Computed values

DFT (LDA) run on BiSbIn₆S₁₂ [Pm] (remark: doubtful: it includes the strain energy of another functional's geometry) finished: energy of mixing ΔE_mix (reference states: BiIn₃S₆ and SbIn₃S₆, both in space group P21/m) = -0.453 meV atom⁻¹